At the r²SCAN level, BiPtS (space group P2$_1$3, no. 198) shows an average QTAIM atomic volume of Bi of 22.8 Å3, an average QTAIM atomic volume of Pt of 20.9 Å3 and an average QTAIM atomic volume of S of 20.4 Å3.

At the r2SCAN+U level, Y2CoAlO6 (space group P21/c) shows an average QTAIM atomic volume of Y of 11.7 Å3, an average QTAIM atomic volume of Co of 7.1 Å3, an average QTAIM atomic volume of Al of 3.1 Å3 and an average QTAIM atomic volume of O of 11.4 Å3.

According to r²SCAN, Tm$_2$Mo$_2$C$_3$ (space group C2/m, no. 12) has an average QTAIM atomic volume of Tm of 14.4 Å3, an average QTAIM atomic volume of Mo of 16.1 Å3 and an average QTAIM atomic volume of C of 13.1 Å3.

According to r²SCAN, Ba$_2$CuWO$_6$ (space group I4/mmm, no. 139) has an average QTAIM atomic volume of Ba of 21.3 Å3, an average QTAIM atomic volume of Cu of 9.3 Å3, an average QTAIM atomic volume of W of 8.5 Å3 and an average QTAIM atomic volume of O of 12.4 Å3.

According to r²SCAN, NbW2Ir3 (space group P4/mmm) has an average QTAIM atomic volume of Nb of 12.8 Å3, an average QTAIM atomic volume of W of 13.0 Å3 and an average QTAIM atomic volume of Ir of 17.4 Å3.

According to r²SCAN, HgPa2F9 (space group P6/mmm) has an average QTAIM atomic volume of Hg of 41.4 Å3, an average QTAIM atomic volume of Pa of 14.8 Å3 and an average QTAIM atomic volume of F of 13.4 Å3.

At the r2SCAN+rVV10 level, La$_4$SnAsTe$_2$ (space group P2/m, no. 10) shows an average QTAIM atomic volume of La of 24.5 Å3, an average QTAIM atomic volume of Sn of 43.2 Å3, an average QTAIM atomic volume of As of 37.6 Å3 and an average QTAIM atomic volume of Te of 43.6 Å3.

According to r²SCAN, ScMg$_2$Ag (space group I4/mmm, no. 139) has an average QTAIM atomic volume of Sc of 14.8 Å3, an average QTAIM atomic volume of Mg of 15.9 Å3 and an average QTAIM atomic volume of Ag of 36.2 Å3.

At the r²SCAN level, Ag$_2$FeGeSe$_4$ (space group Pmn2$_1$, no. 31) shows an average QTAIM atomic volume of Ag of 23.4 Å3, an average QTAIM atomic volume of Fe of 14.7 Å3, an average QTAIM atomic volume of Ge of 16.5 Å3 and an average QTAIM atomic volume of Se of 30.0 Å3.

At the r²SCAN level, Sr$_5$(BO$_3$)$_3$F (space group Pnma, no. 62) shows an average QTAIM atomic volume of Sr of 16.8 Å3, an average QTAIM atomic volume of B of 1.7 Å3, an average QTAIM atomic volume of O of 16.1 Å3 and an average QTAIM atomic volume of F of 16.1 Å3.

At the r²SCAN level, BaSr$_4$Ca$_{15}$ (space group P4/mmm, no. 123) shows an average QTAIM atomic volume of Ba of 42.7 Å3, an average QTAIM atomic volume of Sr of 33.0 Å3 and an average QTAIM atomic volume of Ca of 50.8 Å3.

According to r²SCAN, Ta$_2$Nb$_3$Ru$_2$ (space group C2/m, no. 12) has an average QTAIM atomic volume of Ta of 15.6 Å3, an average QTAIM atomic volume of Nb of 15.5 Å3 and an average QTAIM atomic volume of Ru of 19.3 Å3.